DFT results

formula; space group; case; method; remark; maximum zone-center phonon frequency (no LO-TO splitting) [cm^-1]
AlGaSnI6; R3, rhombohedral; +1% uniaxial strain along [1-100]; PET-OMat-S+D3(BJ) (machine-learned potential); without LO-TO splitting; 365
CuAu; Pmma, orthorhombic; -; N12; without LO-TO splitting; 193
Zr3C2N; P-3m1; -; MACE-MPA-0 (machine-learned potential); without LO-TO splitting; 591
HfZrRh2Sb2; R3m, rhombohedral; -; PET-MAD-S 1.6+D3(BJ) (machine-learned potential); without LO-TO splitting; 216
W5Mo4; I4/mmm; -2% biaxial strain in the (100) plane; EAM (force field); without LO-TO splitting; 259
Ba2CeRuO6; Fm-3m, cubic; -; SevenNet-0 (machine-learned potential); without LO-TO splitting; 682
Sr4GeSe5; I4, tetragonal; -; DFT-PBEsol; without LO-TO splitting; 173
MnCo3; R-3m; -; DFT-PBEsol; "doubtful; without LO-TO splitting"; 269